Q: What does DFT (r2SCAN) give for Mg<sub>2</sub>Ag<sub>3</sub> (space group I4/mmm, #139)?
A: The ΔE<sub>f</sub> is -0.2 eV atom⁻¹.

Task: estimate the DFT (r2SCAN) result for Ca2Ni3Si2 (space group Pmma).
Answer: average Bader volume per Ca atom 14.3 Å³, average Bader volume per Ni atom 15.5 Å³ and average Bader volume per Si atom 22.6 Å³

Task: estimate the DFT (r2SCAN) result for HfZrMnRu (space group P4mm, #99).
Answer: number of 4d electrons per ruthenium atom in filled states 7.4 and occupied Ru 4d band centre relative to E<sub>F</sub> -2.71 eV

Task: estimate the DFT (r2SCAN) result for Li<sub>3</sub>U<sub>2</sub>PuS<sub>6</sub> (space group C2/m, #12).
Answer: plasma energy ħω_p 1.04 eV, RMS Fermi velocity 2.07 ×10⁵ m/s, ρλ 106 ×10⁻¹⁶ Ω m², lowest free-carrier plasma energy 0.62 eV, maximum plasma energy ħω_p 1.44 eV and resistivity–mean free path product along the best axis 62.1 ×10⁻¹⁶ Ω m²